formula & space group & functional & energy of formation [eV per atom] \\
\hline
orthorhombic CsGeBr2Cl & No. 36 & r²SCAN+rVV10 & -1.33 \\
monoclinic Ca2FeN2 & No. 12 & r²SCAN & -0.90 \\
tetragonal CaAl4 & No. 139 & r²SCAN & -0.22 \\
Li7TaO6 & R3 & r²SCAN & -2.38 \\
ZrSn2S6 & P-31m & r²SCAN & -0.85 \\
Li2Zn2Mo3N6 & P3m1 & PBEsol & -0.56 \\
BiTaO2F4 & I-4m2 & r²SCAN & -2.83 \\
cubic Ca3Pd4Tl4 & No. 217 & r²SCAN & -0.42 \\